gas-phase reaction Ti(SiMe3)4 → Ti(SiMe3)3 + SiMe3; a collision-limit estimate on r2SCAN-D4//PBE0-D3(BJ) (remark: not checked against measurements); log10 of the upper-bound first-order rate constant (s⁻¹) in the high-pressure limit at 200 °C: -0.1; log10 of the upper-bound first-order rate constant (s⁻¹) in the high-pressure limit at 300 °C: 3.4; log10 of the upper-bound first-order rate constant (s⁻¹) in the high-pressure limit at 400 °C: 5.9
3C-SiC (space group F-43m) doped with 1.5×10²¹ cm⁻³ Te occupying 3.12% of the C sites, periodically doped with neutral impurities, r2SCAN cell parameters from before doping, excluding SOC; HSE06 on r2SCAN geometries (remark: this method missed its lab check); theoretical shift in band-gap energy when the undoped host is given as many electrons, balanced by a uniform positive background charge: -0.103 eV; Drude effective mass of the pure host with as many conduction electrons on a homogeneous positive background: 0.393 m0; unscreened plasma energy E_p of the undoped host with an equal conduction-electron density on a uniform positive background: 3.25 eV
OH/t-WSi₂(112), Si-terminated surface, in-plane cell area 1.24 nm²; RPBE//rev-vdW-DF2 (remark: not checked against measurements; the surface itself rearranges; at best metastable in rev-vdW-DF2; lies above a mixture of thinner and denser layers in rev-vdW-DF2); average formation energy per adsorbate with respect to H₂O and H₂ gases, 12.9 adsorbates/nm²: -0.55 eV
added Zn atom in a-MgAl₂O₄, net charge +2, mean of the cells; PBEsol on r2SCAN geometries (remark: not checked against measurements; a learned potential made the glass; a lower path may be missing); barrier to diffuse 10 Å from its lowest-energy site: 2.01 eV